DFT results

crystal, case, theory, remark, σm at 100 eV [Å²], σm at 300 eV [Å²], σm at 1000 eV [Å²], σm at 3000 eV [Å²]
single gas-phase pair of neutral Mg and Ba atoms, "lowest electronic state found, classical scattering by the repulsive part of the potential, by centre-of-mass energy", scalar-relativistic r²SCAN, not checked against measurements, 4.38, 2.39, 1.19, 0.557
an isolated pair of neutral K and In atoms, "lowest electronic state found, classical scattering by the repulsive part of the potential, by centre-of-mass energy", scalar-relativistic ωB97M-V, not checked against measurements, 4.53, 2.64, 1.39, 0.684